DFT results

HfCeSbO$_{6}$ (P312, no. 149) / r2SCAN, from the elastic constants / longitudinal sound speed of a polycrystal 5.62 km/s / shear sound speed of a polycrystal 2.91 km/s / Debye temperature from the elastic constants 396 K
Pd$_{3}$K$_{4}$Cs$_{2}$C$_{6}$ (C222$_{1}$, no. 20) / r2SCAN, from the elastic constants / longitudinal sound speed of a polycrystal 3.92 km/s / shear sound speed of a polycrystal 1.95 km/s / Debye temperature from the elastic constants 188 K
Be$_{2}$GeS$_{4}$ (P$\bar{4}$2m, no. 111) / r2SCAN, from the elastic constants / longitudinal sound speed of a polycrystal 6.87 km/s / shear sound speed of a polycrystal 4.16 km/s / Debye temperature from the elastic constants 523 K
Be2GeO4 (R-3) / r2SCAN, from the elastic constants / longitudinal sound speed of a polycrystal 8.66 km/s / shear sound speed of a polycrystal 4.74 km/s / Debye temperature from the elastic constants 742 K
2H-CuScO2 (P63/mmc) / r2SCAN, from the elastic constants / longitudinal sound speed of a polycrystal 6.85 km/s / shear sound speed of a polycrystal 3.27 km/s / Debye temperature from the elastic constants 453 K
AlBe$_{3}$CuO$_{5}$ (R3m, no. 160) / r2SCAN, from the elastic constants / longitudinal sound speed of a polycrystal 9.58 km/s / shear sound speed of a polycrystal 5.53 km/s / Debye temperature from the elastic constants 904 K
Be$_{2}$MgS$_{3}$ (Cmc2$_{1}$, no. 36) / r2SCAN+rVV10, from the elastic constants / longitudinal sound speed of a polycrystal 7.83 km/s / shear sound speed of a polycrystal 4.31 km/s / Debye temperature from the elastic constants 559 K
MgCrP2O7 (P-1) / r2SCAN+U, from the elastic constants / longitudinal sound speed of a polycrystal 7.64 km/s / shear sound speed of a polycrystal 4.25 km/s / Debye temperature from the elastic constants 617 K